First-principles data

Formula & Symmetry & Case & Functional & Remark & Result \\
\hline
orthorhombic Li$_3$Ti$_3$Ir$_3$SnSi$_2$ & No. 44 & - & DFT-PBEsol & - & lowest optical phonon at the zone centre (negative if imaginary) 97.54 cm⁻¹ \\
rhombohedral RhAlF$_6$ & No. 148 & - & DFT-PBEsol & - & lowest optical phonon at the zone centre (negative if imaginary) 158.2 cm⁻¹ \\
rhombohedral Mn$_3$Fe$_5$ & No. 155 & - & DFT-PBEsol & - & lowest optical phonon at the zone centre (negative if imaginary) 147.8 cm⁻¹ \\
hexagonal LaNi$_3$Cu$_2$ & No. 191 & (0001)-plane biaxial strain: +2.4%, cell clamped out of plane & DFT-PBEsol & - & lowest optical phonon at the zone centre (negative if imaginary) 51.35 cm⁻¹ \\
tetragonal ZrRhAl$_5$ & No. 123 & - & HISS & - & lowest optical phonon at the zone centre (negative if imaginary) 155.3 cm⁻¹ \\
rhombohedral tungsten disulphide & - & uniaxial ε_[1$\bar{1}$00] = -2.4%, ε$_⊥$ = 0 & HSE06+D3 & - & lowest optical phonon at the zone centre (negative if imaginary) 311.0 cm⁻¹ \\
cubic TiCu$_2$Ir & No. 225 & - & DFT (LDA) & - & lowest optical phonon at the zone centre (negative if imaginary) 156.6 cm⁻¹ \\
rock-salt cadmium(II) sulfide & No. 225 & uniaxial ε_[001] = +4.5%, ε$_⊥$ = 0 & PBEsol+D3(BJ) & - & lowest optical phonon at the zone centre (negative if imaginary) 53.82 cm⁻¹ \\
tetragonal CaMnSn & No. 129 & lattice parameters set to CaRhSn values & DFT-r2SCAN & - & lowest optical phonon at the zone centre (negative if imaginary) 86.89 cm⁻¹ \\
tetragonal HfTaZnGa & No. 119 & - & DFT-r2SCAN & - & lowest optical phonon at the zone centre (negative if imaginary) 107.0 cm⁻¹ \\
Sc3Bi2Se & Immm & - & MACE-MPA-0 (machine-learned potential) & - & lowest optical phonon at the zone centre (negative if imaginary) 47.92 cm⁻¹ \\
monoclinic K$_2$TlInO$_4$ & No. 10 & - & MACE-MPA-0+D3(BJ) (machine-learned potential) & - & lowest optical phonon at the zone centre (negative if imaginary) 86.45 cm⁻¹ \\
tetragonal YAlSbAsO$_8$ & No. 119 & lattice parameters set to YScSbAsO$_8$ values & DFT-r2SCAN & - & lowest optical phonon at the zone centre (negative if imaginary) -237.4 cm⁻¹; mean electronic relative permittivity 3.766; long-wavelength refractive index (mean over directions) 1.941; birefringence (extraordinary less ordinary index) 0.167 \\
monoclinic SnZrSi$_2$O$_7$ & No. 5 & - & DFT-r2SCAN & - & lowest optical phonon at the zone centre (negative if imaginary) 38.24 cm⁻¹ \\
orthorhombic Ag$_2$GeSTe$_2$ & No. 36 & - & PET-OMat-S (machine-learned potential) & - & lowest optical phonon at the zone centre (negative if imaginary) 23.49 cm⁻¹; mean lattice thermal conductivity at 300 K 0.413 W/(m K); mean lattice thermal conductivity at 300 K with a single isotope of each element 0.414 W/(m K) \\
monoclinic ZrCu$_2$ & No. 11 & lattice parameters set to ZrGe$_2$ values & DFT-HSE06 & - & lowest optical phonon at the zone centre (negative if imaginary) -45.63 cm⁻¹ \\
orthorhombic B$_2$PAs & No. 26 & +1.2% equibiaxial strain in (001) & GFN1-xTB (tight binding) & - & lowest optical phonon at the zone centre (negative if imaginary) 129.1 cm⁻¹ \\
trigonal tellurium & No. 152 & +0.5% strain applied along the [0001] axis & PBEsol+D3(BJ) & doubtful: it relaxed to a cell whose proportions differ from the given one's by over 8% & lowest optical phonon at the zone centre (negative if imaginary) 77.40 cm⁻¹ \\
Li2InGaTe4 & I-4 & - & DFT-r2SCAN & - & lowest optical phonon at the zone centre (negative if imaginary) 48.12 cm⁻¹; mean electronic relative permittivity 6.506; long-wavelength refractive index (mean over directions) 2.551; birefringence (extraordinary less ordinary index) 0.102 \\
Hf2GaN & P63/mmc & +0.5% uniaxial strain along [1-100] & PET-OMat-S (machine-learned potential) & - & lowest optical phonon at the zone centre (negative if imaginary) 54.86 cm⁻¹ \\
AgTaWMo & Pm & - & PET-OMat-S (machine-learned potential) & - & lowest optical phonon at the zone centre (negative if imaginary) 69.85 cm⁻¹ \\
cubic ZrAuCuIn & No. 216 & - & PET-MAD-S 1.6 (machine-learned potential) & - & lowest optical phonon at the zone centre (negative if imaginary) 105.1 cm⁻¹ \\
Th3P4-type zirconium(IV) nitride & - & +2% equibiaxial strain in (001) & PET-OMat-S (machine-learned potential) & - & lowest optical phonon at the zone centre (negative if imaginary) 109.6 cm⁻¹ \\
rhombohedral CsRbSn$_2$O$_3$ & No. 166 & under 4.5 GPa & DFT-r2SCAN & - & lowest optical phonon at the zone centre (negative if imaginary) 74.89 cm⁻¹ \\